Computed values

Within r²SCAN, the (011) surface of Cu7Ag in Pmmm, No. 47 (outermost layer Cu, subsurface Cu, Cu, Cu and Ag and, on the other side, outermost layer Cu, subsurface Cu, Cu and Ag) is found to have an averaged surface energy E_surf of 1.65 J/m^2 and a mean surface stress (fxx + fyy)/2 (tension positive) of 1.5 N/m.
Within r²SCAN, the (0001) surface of Ca2PdAuAs2 in P-6m2, No. 187 (outermost layer AuAs, subsurface Ca and, on the other side, outermost layer Ca, subsurface PdAs) is found to have an averaged surface energy E_surf of 1.15 J/m^2 and a mean surface stress (fxx + fyy)/2 (tension positive) of -0.5 N/m.
Within r²SCAN, the (01-12) surface of huntite-type YAl3(BO3)4 (outermost layer O, subsurface YBO (out of YAlB2O2) and O and, on the other side, outermost layer O, subsurface AlBO (out of YAlB2O2), O and O) is found to have an averaged surface energy E_surf of 1.29 J/m^2, an occupied surface-state energy relative to the VBM of 0.93 eV, an energy separation of unfilled surface states below the conduction-band bottom of 0.51 eV and a mean surface stress (fxx + fyy)/2 (tension positive) of 1.1 N/m.
The (100) surface of C15 LaAl2 (outermost layer 2 Al, subsurface La and, on the other side, outermost layer La, subsurface 2 Al) was studied in r²SCAN, where its averaged surface energy E_surf equals 1.32 J/m^2 and its mean surface stress (fxx + fyy)/2 (tension positive) equals 1.0 N/m.
The (001) surface of Ca8In3 in P-1 (ending in 3 Ca over In and, on the other side, ending in 2 Ca over Ca) was studied in r²SCAN, where its averaged surface energy E_surf equals 0.60 J/m^2 and its mean surface stress (fxx + fyy)/2 (tension positive) equals 0.8 N/m.
The (001) surface of BaSb2 in P21/m, No. 11 (outermost layer Sb, subsurface Sb and, on the other side, outermost layer Ba, subsurface Sb) was studied in r²SCAN+rVV10, where its averaged surface energy E_surf equals 0.87 J/m^2 and its mean surface stress (fxx + fyy)/2 (tension positive) equals 0.3 N/m.
Within r²SCAN, the (100) surface of Ba2InIrO6 in Fm-3m, No. 225 (outermost layer O, subsurface 2 Ba and, on the other side, outermost layer InIrO4, subsurface O) is found to have an averaged surface energy E_surf of 1.19 J/m^2 and a mean surface stress (fxx + fyy)/2 (tension positive) of 1.5 N/m.
Within r²SCAN, the (0001) surface of Yb2Pb in P63/mmc, No. 194 (outermost layer YbPb, subsurface Yb and, on the other side, outermost layer Yb, subsurface YbPb) is found to have an averaged surface energy E_surf of 0.85 J/m^2 and a mean surface stress (fxx + fyy)/2 (tension positive) of 0.6 N/m.
Within r²SCAN, the (001) surface of UCu2Si2 in I4/mmm (ending in Si over U and, on the other side, ending in 2 Cu over Si) is found to have an averaged surface energy E_surf of 1.89 J/m^2 and a mean surface stress (fxx + fyy)/2 (tension positive) of 1.6 N/m.
The (101) surface of La5Sn3O in I4/mcm, No. 140 (outermost layer La, subsurface SnO and, on the other side, outermost layer Sn, subsurface 3 La) was studied in r²SCAN, where its averaged surface energy E_surf equals 0.93 J/m^2 and its mean surface stress (fxx + fyy)/2 (tension positive) equals 0.7 N/m.
The (110) surface of Y5Al2Sb in I4/mcm, No. 140 (outermost layer a half-occupied layer of Y, subsurface Y2Sb2 and, on the other side, outermost layer a half-occupied layer of Y, subsurface Al) was studied in r²SCAN, where its averaged surface energy E_surf equals 1.19 J/m^2 and its mean surface stress (fxx + fyy)/2 (tension positive) equals 1.0 N/m.
Within r²SCAN, the (111) surface of Ti8CN7 in Fm-3m, No. 225 (outermost layer a half-occupied layer of Ti, subsurface CN3 and, on the other side, outermost layer a half-occupied layer of Ti, subsurface 4 N) is found to have an averaged surface energy E_surf of 3.40 J/m^2 and a mean surface stress (fxx + fyy)/2 (tension positive) of -0.2 N/m.
Within r²SCAN, the (10-10) surface of MoRu7 in P-6m2, No. 187 (outermost layer 2 Ru, subsurface MoRu and, on the other side, outermost layer 2 Ru, subsurface 2 Ru and MoRu) is found to have an averaged surface energy E_surf of 2.99 J/m^2 and a mean surface stress (fxx + fyy)/2 (tension positive) of 3.5 N/m.
Within r²SCAN, the (101) surface of Cu3Al in I4/mmm (ending in Cu over Cu and Al and, on the other side, ending in Cu over Al) is found to have an averaged surface energy E_surf of 1.89 J/m^2 and a mean surface stress (fxx + fyy)/2 (tension positive) of 0.9 N/m.
The (10-1) surface of CsVF4 in P2/c (ending in 3 F over 2 V and, on the other side, ending in Cs2F2 over 3 F) was studied in r²SCAN+U, where its averaged surface energy E_surf equals 0.52 J/m^2, its occupied surface-state energy relative to the VBM equals 0.30 eV and its mean surface stress (fxx + fyy)/2 (tension positive) equals -0.1 N/m.
The (100) surface of ordered NiGe0.5Si0.5 in P21/m, No. 11 (outermost layer a half-occupied layer of Ge, subsurface Ni and, on the other side, outermost layer a half-occupied layer of Ge, subsurface Si) was studied in r²SCAN, where its averaged surface energy E_surf equals 2.01 J/m^2 and its mean surface stress (fxx + fyy)/2 (tension positive) equals 2.7 N/m.